DFT results

formula; space group; system; functional; remark; total spin moment per cell [μB]; highest spin moment of any atom [μB]
NaMnO2; P-1; Pt substituting for Mn, 1 in 8; DFT (r2SCAN); -; 3; 3.643
InGaAl2P4; P-42m; Pb substituting for In, 1 in 4; PBE+D3; -; 0.909; 0.095
monoclinic KO3Cl; #11; tellurium-on-chlorine substitution (TeCl), substituted fraction x = 1/8; r²SCAN+D3(BJ)-ATM; -; 1; 0.228
ordered AlP0.5As0.25Sb0.25; #6; silicon-on-phosphorus substitution (SiP) (site 2 of 2), 12.5% Si-doped; DFT (LDA); doubtful; 0.000; 0.000